Computed values

* Mg at the Σ13 (320)[001] symmetric tilt grain boundary in fcc Cu, 1.45 solute atoms per nm²: RPBE (remark: the same calculation in r2SCAN missed its lab check) segregation energy at the most favorable segregation site, referenced to the lowest-energy bulk Cu site (negative means segregation is favorable) -0.62 eV
* clean Ru(0001) surface, surface Ru atom (bonded to 9 Ru, and to 2 C of the adsorbate; level with the adsorbate-free surface's top heavy atom; one of 3 alike) beside the adsorbed product of the step RuCp2 → Ru(C5H5)* + C5H5*, adsorbate coverage of 0.99 per nm²: r2SCAN+rVV10 (remark: the product may have lower forms) min. Ru-Ru bond distance 2.59 Å, d$_{max}$(Ru–Ru) 2.74 Å, length of the shortest ruthenium–carbon bond to the adsorbate 2.17 Å, longest Ru–C bond length to the adsorbate 2.53 Å
* AlIr in Pm$\bar{3}$m, isolated [111] wire in vacuum, 0.57 nm in diameter,, wire stoichiometry Al$_{5}$Ir$_{5}$, 10 atoms in the 1D unit cell, temperature 300 K, axial current flow: r²SCAN (remark: not checked against measurements; gapped, so only thermal carriers conduct and the value is very unsure) ballistic conductance 0.654 G₀, Sharvin conductance per unit cross section G$_{Sh}$/A 0.196 ×10¹⁵ S/m², specific ballistic conductance (G/A) divided by its bulk value 0.635, electrical conductivity normalized to the bulk value for the same constant relaxation time 0.163
* diamond cubic Si in Fd-3m, C on Si's site next to a vacancy of Si, in its lowest form at each charge: HSE (remark: the spin is unsure) thermodynamic transition level ε(0/-1) relative to the valence band maximum at a hydrostatic volumetric strain of -1.5% 0.574 eV, thermodynamic transition level ε(0/-1) relative to the valence band maximum at a hydrostatic volumetric strain of +1.5% 0.629 eV, charge transition level ε(0/-1) relative to the VBM at -2% biaxial strain in the (001) plane, most favorable defect orientation 0.464 eV, charge transition level ε(0/-1) relative to the VBM at +2% biaxial strain in the (001) plane, most favorable defect orientation 0.476 eV, (0/-1) charge transition level above the VBM at -1% strain under uniaxial stress along [110], most favorable defect orientation 0.506 eV, (0/-1) charge transition level above the VBM at +1% strain under uniaxial stress along [110], most favorable defect orientation 0.564 eV
* gas-phase reaction Ga(OAc) → Ga + OAc: ωB97M-V//PBE0-D3(BJ) (remark: not checked against measurements) bond dissociation enthalpy at 298 K 460.3 kJ mol⁻¹, ΔG$_{rxn}$ at 298 K and 1 bar 423 kJ mol⁻¹, ΔG$_{rxn}$ at 500 K and 1 bar 397 kJ mol⁻¹, ΔG$_{rxn}$ at 700 K and 1 bar 371 kJ mol⁻¹
* H$_{3}$O⁺-assisted hydrolysis of SiF$_{3}$–OSi(OSiH$_{3}$)$_{3}$ (a cluster mimicking SiO$_{2}$) at the Si–O bond in water, associative pathway, 3 additional explicit waters, etchant concentration 1 mol/L: LC-ωPBE-D3(BJ)/SMD//B3LYP-D4 (remark: this method missed its lab check; the change with temperature is unreliable; probably too high, as the hydronium must stay beside the bond) log10 of the per-bond transition state theory rate in s⁻¹ at 80 °C in 1 M etchant 1.0, log10 of the per-bond transition state theory rate in s⁻¹ at 160 °C in 1 M etchant 1.0
* amorphous Si$_{3}$N$_{4}$ surface with 4.3 NH$_{2}$ nm⁻² and 4.3 NH nm⁻², reaction N-H* + Ru(PhEt)(Et-chd) → N-Ru(PhEt)(Et-chd·H)* (Ru(PhEt)(Et-chd) = (1-ethyl-1,4-cyclohexadiene)(ethylbenzene)ruthenium), 1.16 nm² periodic slab model: rev-vdW-DF2//r2SCAN+rVV10 (remark: not checked against measurements; its edge-sharing tetrahedra may be unusually reactive; one patch of a glass that a learned potential made; the path runs on past a lower product; the slab has a lower form) reaction energy from the separated reactants to the adsorbed products 0.78 eV
* amorphous mixed oxide of indium, gallium and zinc in the atomic proportions 3:1:1, O atom (bonded to 4 In at 2.15 to 2.23 Å), pristine, quenched model 4: HSE06 on r2SCAN geometries (remark: such values missed their lab check; a learned potential made the glass) ¹⁷O NMR quadrupolar coupling parameter C_Q 2.06 MHz
* Al$_{2}$MgO$_{4}$ spinel in Fd$\bar{3}$m, cobalt at the magnesium position: r2SCAN with HSE06 band edges (remark: less sure for a partly filled d or f shell; the host's gap may be too narrow; this method missed its lab check) (2+/+) CTL above the VBM 0.97 eV, (2+/+) CTL below the CBM 6.21 eV, (+/0) CTL above the VBM 2.33 eV, (+/0) CTL below the CBM 4.86 eV, (0/-) CTL above the VBM 6.47 eV, (0/-) CTL below the CBM 0.72 eV
* amorphous oxide of In and Zn in the atomic ratio 1:2, O atom (bonded to 2 In and 2 Zn; 2.97 Å from the defect) at interstitial H (charge +1; as a hydroxyl; nearest metals Zn at 2.5 Å, Zn at 2.5 Å, In at 2.7 Å, In at 2.9 Å and Zn at 3.1 Å): LAK on r2SCAN geometries (remark: such values missed their lab check; a learned potential made the glass; includes a lasting rearrangement of the glass) ¹⁷O NMR quadrupolar coupling parameter C_Q -1.96 MHz
* RuCp2 adsorbed on 4H-SiC(0001), with one H on each top Si atom, 1.02 intact molecules per nm²: r2SCAN+rVV10 (remark: not checked against measurements) E$_{ad}$ (negative values indicate attraction to the surface) -0.37 eV
* the first transition state in the aqueous cleavage of the Y-O bond of YCl2(H2O)-OY(OH)2(H2O) (a cluster model of Y2O3) by HF, 3 further explicit waters, etchant at 1 mol/L, a path on which the metal first binds the new group; at this point: Y-F forms: B3LYP-D4/C-PCM r(Y–O_leaving) 2.239 Å, imaginary frequency (absolute value) 104 cm⁻¹, forming Y–F bond distance 3.029 Å, bond angle between the attacking and departing groups 76 degrees
* ZnTe in F$\bar{4}$3m, non-dissociated screw dislocation, Burgers vector 1/2⟨110⟩, line along ⟨110⟩, core structure: shuffle set, in the middle of a six-membered ring, dipole array with cores 21 Å apart: HSE06 on r2SCAN geometries (remark: not checked against measurements) dislocation line energy (core + elastic) 0.511 eV/Å
* hydrogenated amorphous silicon nitride (SiN:H) with 20% H (modelled as Si44N62H26), reaction Si-H + H2 → Si-H + H2 of one molecule with one Si-H bond, at one 1.47 Å bond picked as typical, with the attacked Si bonded to 1 H and 3 N, and the leaving H to 1 Si, with the molecule beside it, before it reacts: r2SCAN+rVV10 (remark: the glass is a bond-switching model) internuclear distance r between the attacked silicon and the leaving hydrogen 1.47 Å, r(Si_attacked–H_mol) for the molecule's attacking atom 3.92 Å, interatomic distance between the reacting molecule's attacking H and the migrating H 0.75 Å, distance between the leaving H and the transferred H 2.14 Å
* P21/c ZrO$_{2}$ co-doped with 6.25% La and 6.25% Al on the cation sublattice, charge-compensated by vacancies on 3.12% of O sites, no applied stress, one SQS realization with cell contents Zr$_{28}$La$_{2}$Al$_{2}$O$_{62}$: r2SCAN+rVV10 (remark: not checked against measurements) polycrystalline bulk modulus in the Hill approximation 151 GPa, G$_{VRH}$ 84 GPa
* vitreous As$_{2}$Se$_{3}$, reaction As-Se + H2O → As-OH + H-Se of one molecule with one As-Se bond, single site chosen for a low-energy TS and product: bond length 2.4 Å, As under attack bound to 3 Se, departing Se bound to 2 As with a bond angle of 86°: r2SCAN+rVV10 (remark: a learned potential made the glass) zero-point energy correction to the pre-reaction complex energy (relative to the free gas and the empty glass) 0.05 eV